DFT results

We ran PBEsol on IrLu3O (space group R-3c) (on the lattice of Sc3IrO) and found that its DOS within ~0.2 eV of EF is 0.704 states/eV per atom.
We ran r²SCAN on Ba2Pt4Sn3Bi (space group P-4m2) and found that its DOS within ~0.2 eV of EF is 0.509 states/eV per atom.
When InLiLa (space group P6_3/mmc) is calculated with OFR2, the DOS within ~0.2 eV of EF is 0.891 states/eV per atom.
When AlCo3Ta2 (space group Cmmm) is calculated with PBEsol, the DOS within ~0.2 eV of EF is 0.974 states/eV per atom.
When Al3Pd2RhY2La (space group Amm2) (+3% uniaxial strain along [001]) is calculated with WC, the DOS within ~0.2 eV of EF is 0.686 states/eV per atom.
We ran TM on Ag2BaAs2 (space group I4/mmm) (at 1 GPa) and found that its DOS within ~0.2 eV of EF is 0.394 states/eV per atom.
When Sn3Pd2RhY2La (space group Amm2) is calculated with mBEEF, the DOS within ~0.2 eV of EF is 0.492 states/eV per atom.
When Al2Rh3Ir3 (space group Pmmm) is calculated with r²SCAN, the DOS within ~0.2 eV of EF is 0.890 states/eV per atom.
We ran r²SCAN on FeAuAs4 (space group P2/m) and found that its DOS within ~0.2 eV of EF is 0.391 states/eV per atom.
We ran rev-vdW-DF2 on Ta6AlGaP (space group P-6) (on the lattice of Zr6AlGaP) and found that its DOS within ~0.2 eV of EF is 0.662 states/eV per atom.
We ran PBEsol on Sn2CoFe4 (space group R-3m) (at 6 GPa) and found that its DOS within ~0.2 eV of EF is 0.625 states/eV per atom, its spin polarization near EF is -4.67 % and its largest local magnetic moment (spin contribution) is 2.360 Bohr magnetons.
When Bi2Ti3HfP2 (space group P3m1) is calculated with HSE12s, the DOS within ~0.2 eV of EF is 0.265 states/eV per atom.